First-principles data

When cubic CaBa₂SeO₆ (Fm3̄m) is calculated with hybrid DFT (HSE06), the calculated Eg (direct) is 4.48 eV, the calculated Eg (with SOC) is 4.47 eV, the density is 5.93 g/cm^3 and the decomposition energy (negative if stable) is -29 meV atom⁻¹.

We ran r2SCAN (on a learned potential's structures, which DFT didn't relax again where its forces were small, with any size correction from that potential's own relaxations) on orthorhombic Mg₂₃SrO₂₄ (Cmmm) (ion: H, by: interstitial, directions: 1) and found that its interstitial H migration barrier along the lowest-energy path is 0.1 eV.

When tetragonal WTa₅Hf₁₂Si₁₂ (P4/m) (no spin) is calculated with DFT (r2SCAN), the density is 11.62 g/cm^3, the cohesive energy (E_coh) is 6.83 eV per atom and the DOS(EF) is 0.301 per eV per atom.

We ran DFT (r2SCAN) on hexagonal Ir₂B (P6₃/mmc) and found that its density is 18.48 g/cm^3, its decomposition energy (negative if stable) is 47 meV atom⁻¹, its cohesive energy (E_coh) is 6.94 eV per atom and its DOS(EF) is 0.61 per eV per atom.